Calculated properties

Hf0.5Zr0.5O2 (polar orthorhombic Pca2₁) doped with Cd on 6.25% of the cation sublattice and charge-balanced by vacancies on 3.12% of O sites (zero stress, one Hf15Zr15Cd2O62 special quasirandom structure (SQS)) was studied in r2SCAN+rVV10, where its average Bader charge of Cd equals 1.32 e, its average Bader charge of Hf equals 2.72 e, its average Bader charge of Zr equals 2.68 e and its average Bader charge of O equals -1.35 e.

HfO2 in the tetragonal P42/nmc structure with Cd replacing 9.38% of the cations, charge-balanced by vacancies on 4.69% of the O sites (zero stress, one Hf29Cd3O61 special quasirandom structure (SQS)) was studied in r2SCAN+rVV10 (remark: the tetragonal cell is distorted, and is tetragonal only on average), where its average Bader charge of Cd equals 1.35 e, its average Bader charge of Hf equals 2.73 e and its average Bader charge of O equals -1.36 e.